DFT results

With r2SCAN+rVV10, we obtain for tetragonal (P4mm) PbTiO3(001) sandwiched between SrO-terminated SrRuO3(001) electrodes under short-circuit conditions (17 cation planes thick, ending in TiO2, cubic perovskite SrRuO3 strained to fit the film, abrupt single-domain model, with Al in place of all the outermost cations at its top interface, polarized toward the top interface, at the interface that the polarization points away from) (remark: not checked against measurements) an areal density of contacts from the film's Ti to the electrode's O of 6.6 per nm², a shortest length of contacts from the film's Ti to the electrode's O of 2.30 Å, a mean length of contacts from the film's Ti to the electrode's O of 2.30 Å, an areal density of contacts from the film's O to the electrode's Sr of 26.6 per nm², a shortest length of contacts from the film's O to the electrode's Sr of 2.55 Å and a mean length of contacts from the film's O to the electrode's Sr of 2.55 Å. With r2SCAN+rVV10, we obtain for tetragonal (P4mm) BaTiO3(001) sandwiched between LaO-terminated LaNiO3(001) electrodes under short-circuit conditions (17 cation planes thick, ending in TiO2, cubic perovskite LaNiO3 strained to fit the film, abrupt single-domain model, at the interface that the polarization points toward) (remark: not checked against measurements) an areal density of contacts from the film's Ti to the electrode's O of 6.4 per nm², a shortest length of contacts from the film's Ti to the electrode's O of 1.83 Å, a mean length of contacts from the film's Ti to the electrode's O of 1.83 Å, an areal density of contacts from the film's O to the electrode's La of 25.4 per nm², a shortest length of contacts from the film's O to the electrode's La of 2.87 Å and a mean length of contacts from the film's O to the electrode's La of 2.87 Å. With r2SCAN+rVV10, we obtain for tetragonal (P4mm) BaTiO3(001) sandwiched between SrO-terminated SrVO3(001) electrodes under short-circuit conditions (17 cation planes thick, ending in TiO2, cubic perovskite SrVO3 strained to fit the film, abrupt single-domain model, at the interface that the polarization points away from) (remark: not checked against measurements) an areal density of contacts from the film's Ti to the electrode's O of 6.4 per nm², a shortest length of contacts from the film's Ti to the electrode's O of 2.03 Å, a mean length of contacts from the film's Ti to the electrode's O of 2.03 Å, an areal density of contacts from the film's O to the electrode's Sr of 25.4 per nm², a shortest length of contacts from the film's O to the electrode's Sr of 2.69 Å and a mean length of contacts from the film's O to the electrode's Sr of 2.69 Å. With r2SCAN+rVV10, we obtain for a shorted capacitor of tetragonal (P4mm) BaTiO3 (001) between SrO-ended SrRuO3(001) electrodes (21 cation planes thick, ending in TiO2, cubic perovskite SrRuO3 strained to fit the film, abrupt single-domain model, at the interface that the polarization points away from) (remark: not checked against measurements) an areal density of contacts from the film's Ti to the electrode's O of 6.4 per nm², a shortest length of contacts from the film's Ti to the electrode's O of 1.99 Å, a mean length of contacts from the film's Ti to the electrode's O of 1.99 Å, an areal density of contacts from the film's O to the electrode's Sr of 25.4 per nm², a shortest length of contacts from the film's O to the electrode's Sr of 2.69 Å and a mean length of contacts from the film's O to the electrode's Sr of 2.69 Å. Calculations on tetragonal (P4mm) PbTiO3(001) sandwiched between SrO-terminated SrMoO3(001) electrodes under short-circuit conditions (17 cation planes thick, ending in TiO2, cubic perovskite SrMoO3 strained to fit the film, abrupt single-domain model, at the interface that the polarization points away from) with r2SCAN+rVV10 (remark: not checked against measurements) yield an areal density of contacts from the film's Ti to the electrode's O of 6.6 per nm², a shortest length of contacts from the film's Ti to the electrode's O of 2.26 Å, a mean length of contacts from the film's Ti to the electrode's O of 2.26 Å, an areal density of contacts from the film's O to the electrode's Sr of 26.6 per nm², a shortest length of contacts from the film's O to the electrode's Sr of 2.55 Å and a mean length of contacts from the film's O to the electrode's Sr of 2.55 Å.